* La4IrSn (C2/c, no. 15): r2SCAN plasma frequency ωp 2.02 eV, √⟨v_F²⟩ 2.44 ×10⁵ m/s, resistivity–mean free path product (ρλ) 32.2 ×10⁻¹⁶ Ω m², minimum plasma frequency 1.34 eV, maximum plasma frequency 2.66 eV, resistivity × MFP along the best axis 20.8 ×10⁻¹⁶ Ω m²
* Ca2Ag3GaSn4 (P-4m2, no. 115): r2SCAN minimum silver–tin bond distance d_min 2.66 Å, minimum gallium–tin bond distance d_min 2.79 Å, minimum calcium–silver bond distance d_min 3.40 Å
* MoCoP (P21/m): r2SCAN Bader volume averaged over Mo sites 12.9 Å^3, Bader volume averaged over Co sites 9.9 Å^3, Bader volume averaged over P sites 13.0 Å^3
* CaTi2Ir2 (I4/mmm, no. 139): r2SCAN rigidity modulus 33.8 GPa, elastic modulus (E) 93.6 GPa, Poisson's ratio ν 0.39, calculated density 8.92 g/cm^3, bulk modulus 136 GPa, universal anisotropy 1.3
* Ba4Cu3SnO9 (Pm-3n, no. 223): r2SCAN ΔHf -2.0 eV atom⁻¹
* HfTi2C3 (Immm, no. 71): r2SCAN Hf 5d partial density of states at the Fermi level per eV per Hf atom 0.081, Ti 3d partial density of states at the Fermi level per eV per Ti atom 0.12, C 2p partial density of states at the Fermi level per eV per C atom 0.14
* C10H24N2NiO6 (C2): r2SCAN+rVV10 effective mass of electrons 36.00 m0
* ScHfCoRu (F-43m, no. 216): r2SCAN bulk modulus B 156 GPa